First-principles data

MS2 predicts that Rb$_{2}$FCl in P4/mmm, #123 (remark: doubtful) has a reciprocal of the direction-averaged inverse hole effective mass of 4.689 m₀.